Simulation summary

Cu₂Ti (P6/mmm) by PBEsol+SOC => density of states within about 0.4 eV of the Fermi level 0.721 states/eV per atom
AlNb₆Sb (Pm3̄), superlattice with a 1 + 1 repeat by PBEsol => density of states within about 0.4 eV of the Fermi level 1.102 states/eV per atom
Rh5Pb (Cmmm) by r2SCAN => density of states within about 0.4 eV of the Fermi level 1.246 states/eV per atom
Ti4Ag (I4/mmm) by LDA => density of states within about 0.4 eV of the Fermi level 1.225 states/eV per atom
MgCdTeSe (P4mm), 4 + 4 superlattice by HSE06 => density of states within about 0.4 eV of the Fermi level 0.077 states/eV per atom
RuAlMo₄N₂ (P6̄m2), superlattice with a 1 + 1 repeat by PBEsol+SOC => density of states within about 0.4 eV of the Fermi level 0.693 states/eV per atom
Pt₂FeW (P4/mmm) by LDA+SOC => density of states within about 0.4 eV of the Fermi level 0.763 states/eV per atom, largest spin moment on one atom 2.759 μB, largest orbital moment on one atom, in size 0.073 μB
SnGaPu (P6/mmm), superlattice with a 1 + 1 repeat by r2SCAN => density of states within about 0.4 eV of the Fermi level 1.144 states/eV per atom, spin polarisation near the Fermi level 61.27 %, largest spin moment on one atom 5.468 μB
SnHgSr₂ (P4/mmm) by PBEsol => density of states within about 0.4 eV of the Fermi level 0.480 states/eV per atom
InSn (P-3m1), 4 + 4 superlattice by vdW-DF3-opt1 => density of states within about 0.4 eV of the Fermi level 0.538 states/eV per atom
D03 GaFe₃ by r2SCAN => density of states within about 0.4 eV of the Fermi level 0.747 states/eV per atom, spin polarisation near the Fermi level -53.37 %, largest spin moment on one atom 2.513 μB; vs expt.: ordered moment 2.18 μB (for Fe, 298 K, site D)
ordered Mo₁.₅W₁.₅Ge (R32), superlattice with a 1 + 1 repeat by WC => density of states within about 0.4 eV of the Fermi level 0.487 states/eV per atom